First-principles data

[r2SCAN+U] La7Mo7O30 in R-3, rhombohedral: bulk modulus = 115 GPa
[DFT-r2SCAN] ordered Hf1.5Ti0.5Ni in Fd-3m, cubic: bulk modulus = 142 GPa